G0W0@ωB97X-D3(BJ)//ωB97X-D3(BJ) gives gaseous AlOCl2 (name: dichlorooxoaluminium) (remark: not checked against measurements) a binding energy of occupied level 1 (counted from the highest, with levels of like energy grouped) of 12.5 eV, a binding energy of occupied level 2 (counted from the highest, with levels of like energy grouped) of 12.7 eV, a binding energy of occupied level 3 (counted from the highest, with levels of like energy grouped) of 12.9 eV, a binding energy of occupied level 4 (counted from the highest, with levels of like energy grouped) of 13.0 eV, a binding energy of occupied level 5 (counted from the highest, with levels of like energy grouped) of 13.0 eV and a binding energy of occupied level 6 (counted from the highest, with levels of like energy grouped) of 13.4 eV.